Calculated properties

## Ti₂GaN (R-3m), at 5 GPa
TM results
cell volume per atom: 12.5 Å³ per atom

## VTi₃Si₂Ge₂ (Pmmm)
HSE06 results
remark: doubtful: it includes the strain energy of another functional's geometry
ΔH_f: -0.46 eV per atom